PBE run on TaNbO5 in P21/m finished: minimum first-shell distance around Ta = 1.844 Å, maximum distance from Ta to its first-shell neighbors = 2.219 Å